DFT results

When the adsorbed product of the step O-WF5* + H2O2 → O-WF4(OOH)* + HF (earlier: WF6 binds at O-H and loses F as HF) on α-cristobalite SiO$_2$(101) surface with 4.9 single silanol groups per nm² (0.61 nm⁻² coverage) is calculated with r2SCAN on r2SCAN+rVV10 geometries (remark: the product may have lower forms), the ΔE$_{vac}$ (adsorbate-covered minus adsorbate-free surface) is 0.48 eV. When reacted NF3 (split into N (on O) and 3 × F (on Hf)) on HfO$_2$(001) (monoclinic, clean surface) (0.95 nm⁻² coverage) is calculated with r2SCAN on r2SCAN+rVV10 geometries (remark: the surface is metastable, as it has a lower form; other products may be lower), the ΔE$_{vac}$ (adsorbate-covered minus adsorbate-free surface) is 0.54 eV.